Computed values

PBEsol run on tetragonal ordered Hg₀.₅Zn₀.₅Te (space group P4̄m2, no. 115), under uniaxial strain of -0.75% in the [110] direction (remark: doubtful: the gap is so narrow that the bands may be crossed or inverted) finished: calculated direct gap E_g,dir = 0.044 eV